Simulation summary

Calculations on LaEuAl$_8$ in Cmmm, orthorhombic with PBE yield a mean density of states in a window of roughly ±0.2 eV centred on E$_F$ of 0.534 states/eV per atom, a spin polarization around the Fermi energy of 13.01 % and a maximum spin magnetic moment on a single atom of 6.539 Bohr magnetons.
Calculations on Pt$_2$MnGa in Fm$\bar{3}$m, cubic (at the lattice parameters of Co$_2$MnGa) with r2SCAN yield a mean density of states in a window of roughly ±0.2 eV centred on E$_F$ of 0.424 states/eV per atom, a ⟨v$_F$⟩ of 6.483 10⁵ m/s, a spin polarization around the Fermi energy of -24.92 %, an elastic constant C$_{11}$ of 432.9 GPa, an elastic constant C$_{12}$ of 649.2 GPa and an elastic constant C$_{44}$ of 236.5 GPa.